{"compound": "Ru_6/MgO(100) (clean surface)", "system": "without surface reaction", "method": "rev-vdW-DF2", "remark": "the same calculation in r2SCAN+rVV10 missed its lab check; the flat form isn't level", "energy of the heaped or upright form less the flat-lying form [eV]": -2.20}
{"compound": "a-InGaZnO (In:Ga:Zn = 2:1:2)", "system": "O atom (bonded to 2 In, 1 Ga and 1 Zn; 2.80 Å from the defect) at an O vacancy (charge +2; the missing O was bonded to 1 In and 2 Ga; nearest metals Ga at 2.6 Å, In at 2.7 Å, Ga at 2.8 Å, Zn at 3.3 Å and Ga at 3.3 Å)", "method": "HSE06 on r2SCAN geometries", "remark": "such values missed their lab check; a learned potential made the glass", "quadrupole coupling C_Q of ¹⁷O [MHz]": -2.59}